Simulation summary

Si dangling bond (backed by three C) with added SH near the interface of Al2O3 on 4H-SiC(0001), 0.9 Å into the 4H-SiC from interface 1, the Si face, (0001), of 4H-SiC against Al2O3; HISS (remark: one site in one model; the site was built around H, so may be tight; a lower structure may be missing; the passivant also bonds to other atoms; a nearby site is lower; a lower state of another sort isn't counted; its depth differs with its charge; not checked against measurements); binding energy (positive if bound) relative to a free SH radical (charge 0 before and after): 1.38 eV; binding energy (positive if bound) relative to a free SH radical (Fermi level at mid-gap of 4H-SiC): 1.25 eV; binding energy (positive if bound) relative to a free SH radical (Fermi level at the CBM of 4H-SiC): 0.71 eV
a Si dangling bond (backed by two Si and one O) with added SH near the interface of Al2O3 on Si(001), 0.6 Å into the Si from interface 2, the lower (001) face of Si against Al2O3; HISS (remark: one site in one model; the site was built around H, so may be tight; a lower structure may be missing; the passivant also bonds to other atoms; not checked against measurements); binding energy (positive if bound) relative to a free SH radical (charge 0 before and after): 3.49 eV; binding energy (positive if bound) relative to a free SH radical (Fermi level at the VBM of Si): 3.09 eV; binding energy (positive if bound) relative to a free SH radical (Fermi level at mid-gap of Si): 3.49 eV; binding energy (positive if bound) relative to a free SH radical (Fermi level at the CBM of Si): 2.87 eV
a Ge dangling bond (backed by two Si and one Ge) with added SH near the interface of SiO2 on relaxed Si0.5Ge0.5(001), 0.9 Å into the Si0.5Ge0.5 from interface 1; HISS (remark: one site in one model; the site was built around H, so may be tight; a lower structure may be missing; not checked against measurements); binding energy (positive if bound) relative to a free SH radical (charge 0 before and after): 2.53 eV; binding energy (positive if bound) relative to a free SH radical (Fermi level at the VBM of Si0.5Ge0.5): 2.53 eV; binding energy (positive if bound) relative to a free SH radical (Fermi level at mid-gap of Si0.5Ge0.5): 2.53 eV; binding energy (positive if bound) relative to a free SH radical (Fermi level at the CBM of Si0.5Ge0.5): 1.95 eV
Ga dangling bond (backed by three N) with added SH near the interface of HfO2 on GaN(0001), 0.7 Å into the GaN from interface 1, the Ga face, (0001), of GaN against HfO2; DFT (r2SCAN) (remark: one site in one model; the site was built around H, so may be tight; a lower structure may be missing; the passivant also bonds to other atoms; its depth differs with its charge; not checked against measurements); binding energy (positive if bound) relative to a free SH radical (charge 0 before and after): 3.50 eV; binding energy (positive if bound) relative to a free SH radical (Fermi level at the VBM of GaN): 1.32 eV; binding energy (positive if bound) relative to a free SH radical (Fermi level at mid-gap of GaN): 2.50 eV; binding energy (positive if bound) relative to a free SH radical (Fermi level at the CBM of GaN): 3.50 eV
O vacancy with extra SH, near the a-Al2O3/a-InGaZnO4 interface, 0.6 Å into the amorphous Al2O3 from interface 1; DFT (r2SCAN) (remark: one site in one model; a lower structure may be missing; the passivant doesn't stay bonded at the defect; includes a wider rearrangement of the stack; its depth differs with its charge; not checked against measurements); binding energy (positive if bound) relative to a free SH radical (Fermi level at mid-gap of amorphous InGaZnO4): 0.34 eV